r²SCAN run on Ir3Ti4 (I4/mmm, no. 139) finished: root-mean-square Fermi velocity = 3.00 10⁵ m/s, plasma frequency along a = 3.54 eV, plasma frequency along b = 3.54 eV, plasma frequency along c = 2.62 eV
r²SCAN run on In2Mg4N (I41/amd, no. 141) finished: root-mean-square Fermi velocity = 8.52 10⁵ m/s, plasma frequency along a = 4.45 eV, plasma frequency along b = 4.45 eV, plasma frequency along c = 1.67 eV
r²SCAN run on beta-W-type InNb3 finished: root-mean-square Fermi velocity = 2.68 10⁵ m/s, plasma frequency along a = 4.13 eV, plasma frequency along b = 4.13 eV, plasma frequency along c = 4.13 eV
r²SCAN run on CuNiMg (Cmcm, no. 63) finished: root-mean-square Fermi velocity = 6.32 10⁵ m/s, plasma frequency along a = 5.47 eV, plasma frequency along b = 4.97 eV, plasma frequency along c = 5.98 eV
r²SCAN run on CuRhCa (Imma, no. 74) finished: root-mean-square Fermi velocity = 3.76 10⁵ m/s, plasma frequency along a = 3.14 eV, plasma frequency along b = 4.43 eV, plasma frequency along c = 3.53 eV
r²SCAN run on C49 TiSi2 finished: root-mean-square Fermi velocity = 4.83 10⁵ m/s, plasma frequency along a = 3.58 eV, plasma frequency along b = 2.30 eV, plasma frequency along c = 3.77 eV
r²SCAN run on Cu4Zr3Si2 (P-62m, no. 189) finished: root-mean-square Fermi velocity = 2.57 10⁵ m/s, plasma frequency along a = 2.03 eV, plasma frequency along b = 2.03 eV, plasma frequency along c = 2.30 eV
r²SCAN run on Ti2Si (I4/mmm, no. 139) finished: root-mean-square Fermi velocity = 3.74 10⁵ m/s, plasma frequency along a = 3.15 eV, plasma frequency along b = 3.15 eV, plasma frequency along c = 3.38 eV
r²SCAN run on β-Ti3Au (Pm-3n) finished: root-mean-square Fermi velocity = 2.19 10⁵ m/s, plasma frequency along a = 2.56 eV, plasma frequency along b = 2.56 eV, plasma frequency along c = 2.56 eV
r²SCAN run on SrPtIn2 (Cmcm) finished: root-mean-square Fermi velocity = 6.40 10⁵ m/s, plasma frequency along a = 4.28 eV, plasma frequency along b = 3.39 eV, plasma frequency along c = 4.89 eV
r²SCAN run on Ti4MgN5 (I4/m, no. 87) finished: root-mean-square Fermi velocity = 5.97 10⁵ m/s, plasma frequency along a = 4.23 eV, plasma frequency along b = 4.23 eV, plasma frequency along c = 6.35 eV
r²SCAN run on InO (Pm-3m) finished: root-mean-square Fermi velocity = 5.08 10⁵ m/s, plasma frequency along a = 5.99 eV, plasma frequency along b = 5.99 eV, plasma frequency along c = 5.99 eV
r²SCAN run on PbNb5Se8 (C2/m) finished: root-mean-square Fermi velocity = 2.85 10⁵ m/s, plasma frequency along a = 1.16 eV, plasma frequency along b = 2.67 eV, plasma frequency along c = 1.06 eV
r²SCAN run on Cr2MgB6 (Immm, no. 71) finished: root-mean-square Fermi velocity = 2.94 10⁵ m/s, plasma frequency along a = 3.06 eV, plasma frequency along b = 3.40 eV, plasma frequency along c = 2.53 eV
r²SCAN run on Sc2GeTe (R-3m, no. 166) finished: root-mean-square Fermi velocity = 5.76 10⁵ m/s, plasma frequency along a = 2.23 eV, plasma frequency along b = 2.23 eV, plasma frequency along c = 2.07 eV
r²SCAN run on HfSc3N4 (Cmmm, no. 65) finished: root-mean-square Fermi velocity = 8.80 10⁵ m/s, plasma frequency along a = 5.23 eV, plasma frequency along b = 5.02 eV, plasma frequency along c = 5.22 eV
r²SCAN run on InCu3 (Pmmn, no. 59) finished: root-mean-square Fermi velocity = 10.75 10⁵ m/s, plasma frequency along a = 8.70 eV, plasma frequency along b = 7.74 eV, plasma frequency along c = 8.22 eV
r²SCAN run on Sc3Sb2Se (Immm, no. 71) finished: root-mean-square Fermi velocity = 5.82 10⁵ m/s, plasma frequency along a = 3.56 eV, plasma frequency along b = 3.81 eV, plasma frequency along c = 3.53 eV
r²SCAN run on Cu3Sc2 (I4/mmm, no. 139) finished: root-mean-square Fermi velocity = 4.65 10⁵ m/s, plasma frequency along a = 4.76 eV, plasma frequency along b = 4.76 eV, plasma frequency along c = 4.11 eV
r²SCAN run on Bi4Ba3Li4 (Immm, no. 71) finished: root-mean-square Fermi velocity = 3.66 10⁵ m/s, plasma frequency along a = 1.06 eV, plasma frequency along b = 1.80 eV, plasma frequency along c = 0.47 eV
r²SCAN run on Al4PtNi3 (P4/mmm, no. 123) finished: root-mean-square Fermi velocity = 7.10 10⁵ m/s, plasma frequency along a = 6.55 eV, plasma frequency along b = 6.55 eV, plasma frequency along c = 6.12 eV
r²SCAN run on NbAu (Cmme) finished: root-mean-square Fermi velocity = 6.32 10⁵ m/s, plasma frequency along a = 6.92 eV, plasma frequency along b = 6.34 eV, plasma frequency along c = 5.09 eV
r²SCAN run on Zr4CN (I41md, no. 109) finished: root-mean-square Fermi velocity = 3.33 10⁵ m/s, plasma frequency along a = 3.23 eV, plasma frequency along b = 3.23 eV, plasma frequency along c = 3.48 eV
r²SCAN run on C15 HfNi2 (Fd-3m) finished: root-mean-square Fermi velocity = 2.95 10⁵ m/s, plasma frequency along a = 3.12 eV, plasma frequency along b = 3.12 eV, plasma frequency along c = 3.12 eV